Computed values

Bi4Zn4CaSr [C2/m] by DFT-PBEsol => average distance from Ca to its 6 nearest neighbors 3.277 Å, average distance from Sr to its 6 nearest neighbors 3.316 Å
CdMgCa2O4 [Cmmm] by DFT-r2SCAN => average distance from Ca to its 6 nearest neighbors 2.323 Å
VMg2CaO4 [Cmmm] by DFT-HSE06 (remark: not the ground state) => average distance from Ca to its 6 nearest neighbors 2.260 Å
Ag4CaBaS4 [C2/m] by DFT-r2SCAN => average distance from Ca to its 6 nearest neighbors 2.945 Å, average distance from Ba to its 6 nearest neighbors 3.062 Å
Ca2SrBaO4 [Cmmm] by DFT-HSE06 => average distance from Ca to its 6 nearest neighbors 2.556 Å
BiCaS2Br [C2/m] by DFT-r2SCAN => average distance from Ca to its 6 nearest neighbors 2.847 Å